Calculated properties

MnSc2HfS6 (space group R3), at 600 K; r²SCAN; phonon frequency below which 50% of the heat is carried for a grain size of 100 nm 51 cm^-1; phonon frequency below which 90% of the heat is carried for a grain size of 100 nm 197 cm^-1
WIrO6 (space group #14), temperature: 300 K; r²SCAN; phonon frequency below which 50% of the heat is carried for a grain size of 100 nm 99 cm^-1; phonon frequency below which 90% of the heat is carried for a grain size of 100 nm 233 cm^-1
monoclinic Cu2SiS3, temperature: 300 K; r²SCAN; phonon frequency below which 50% of the heat is carried for a grain size of 100 nm 49 cm^-1; phonon frequency below which 90% of the heat is carried for a grain size of 100 nm 78 cm^-1
PtCuF6 (space group #9), temperature: 300 K; r²SCAN; phonon frequency below which 50% of the heat is carried for a grain size of 100 nm 61 cm^-1; phonon frequency below which 90% of the heat is carried for a grain size of 100 nm 173 cm^-1
MgZrNi2Sb2 (space group I-42d), at 300 K; r²SCAN; phonon frequency below which 50% of the heat is carried for a grain size of 100 nm 83 cm^-1; phonon frequency below which 90% of the heat is carried for a grain size of 100 nm 153 cm^-1
TiCaN2 (space group #59), temperature: 300 K; r²SCAN; phonon frequency below which 50% of the heat is carried for a grain size of 100 nm 170 cm^-1; phonon frequency below which 90% of the heat is carried for a grain size of 100 nm 526 cm^-1
stannite-type SnFeAg2S4, temperature: 300 K; r²SCAN; phonon frequency below which 50% of the heat is carried for a grain size of 100 nm 44 cm^-1; phonon frequency below which 90% of the heat is carried for a grain size of 100 nm 151 cm^-1
CaBa2C6O6N6 (space group #148), temperature: 300 K; r²SCAN; phonon frequency below which 50% of the heat is carried for a grain size of 100 nm 64 cm^-1; phonon frequency below which 90% of the heat is carried for a grain size of 100 nm 162 cm^-1
PdCaTeO6 (space group #163), temperature: 300 K; r²SCAN; phonon frequency below which 50% of the heat is carried for a grain size of 100 nm 105 cm^-1; phonon frequency below which 90% of the heat is carried for a grain size of 100 nm 221 cm^-1
BaPtO3 (space group P63mc), at 600 K; r²SCAN; phonon frequency below which 50% of the heat is carried for a grain size of 100 nm 168 cm^-1; phonon frequency below which 90% of the heat is carried for a grain size of 100 nm 317 cm^-1
VMn2SbO6 (space group #14), temperature: 600 K; r²SCAN+U; phonon frequency below which 50% of the heat is carried for a grain size of 100 nm 76 cm^-1; phonon frequency below which 90% of the heat is carried for a grain size of 100 nm 312 cm^-1
Ti2Y2O5Se2 (space group #139), temperature: 300 K; r²SCAN; phonon frequency below which 50% of the heat is carried for a grain size of 100 nm 107 cm^-1; phonon frequency below which 90% of the heat is carried for a grain size of 100 nm 325 cm^-1